Calculated properties

Calculations on a neutral H interstitial in Ga7AlP8 [Pm] (32-atom cell, from the pure elements) with PBEsol+D3(BJ) (remark: doubtful: it includes the strain energy of another functional's geometry) yield a formation energy of 1.82 eV.

Calculations on a neutral vacancy on the silicon sublattice (site 2 of 3) in tetragonal Si₇C [I4̄2m] (32-atom cell, Si-rich) with DFT-HSE06 (remark: doubtful: it includes the strain energy of another functional's geometry) yield a formation energy of 3.91 eV.

Calculations on neutral calcium on the lanthanum site in tetragonal CaLa₆Te₈ [I4/mmm] (30-atom cell, from the pure elements) with r²SCAN+SOC (remark: doubtful: it includes the strain energy of another functional's geometry) yield a formation energy of 0.02 eV.

Calculations on a neutral W vacancy in V2WSi6 [C222] (36-atom cell, from the pure elements) with r²SCAN+rVV10 (remark: doubtful: it includes the strain energy of another functional's geometry) yield a formation energy of 3.05 eV.

Calculations on a neutral vacancy on the nitrogen sublattice (site 1 of 7) in monoclinic Al₈N₇P [Cm] (32-atom cell, from the pure elements) with r²SCAN+D4 (remark: doubtful: it includes the strain energy of another functional's geometry) yield a formation energy of 5.84 eV.

Calculations on a neutral vacancy on the lanthanum sublattice (next to 4 As, 4 Ge and 8 Pd) in tetragonal La₂Pd₄Ge₃As [P4mm] (30-atom cell, from the pure elements) with optB86b-vdW (remark: doubtful: it includes the strain energy of another functional's geometry) yield a formation energy of 4.71 eV.

With DFT-HSE06, we obtain for a neutral vacancy on the palladium sublattice (site 1 of 3) in orthorhombic SrPd₄Si [Pmma] (24-atom cell, from the pure elements) (remark: doubtful: it includes the strain energy of another functional's geometry) a formation energy of 1.79 eV.

With DFT-PBEsol, we obtain for a neutral Ta vacancy (site 2 of 2) in Ta3Mo5 [P4/mmm] (32-atom cell, Ta-rich) a formation energy of 4.94 eV.